Calculated properties

We ran r2SCAN's bands with HSE06's correction to the gap (with spin-orbit coupling) on cubic Cs₂TiI₆ (temperature: 600, doping: 21) and found that its theoretical band gap with spin-orbit coupling, negative for an overlap is 1.66 eV.
When Ni₃InGa₂ (space group P6/mmm, no. 191) is calculated with r2SCAN, the net magnetic moment is 0.00 μB per atom.
When MgBe₂Se₃ (space group Cmc2₁, no. 36) is calculated with HSE06, the theoretical least direct gap is 4.44 eV.
We ran r2SCAN+U on WMo₂O₆ (space group P4₂/mnm, no. 136) and found that its bulk modulus is 219 GPa.
We ran r2SCAN on TiNi4P2 (space group P42/mnm) and found that its theoretical band gap is 0.00 eV.
We ran r2SCAN on the (112) surface of La3Mg7Ir4 (space group C2/m) and found that its work function is 3.44 eV.
We ran r2SCAN+rVV10 on K2AgNbS4 (space group Fddd) and found that its density is 3.15 g/cm³, its energy above competing phases is -4 meV/atom and its cohesive energy is 4.16 eV/atom.
We ran r2SCAN+rVV10 on the (010) surface of AgCdInSe3 (space group Cm) and found that its surface energy is 0.44 J/m².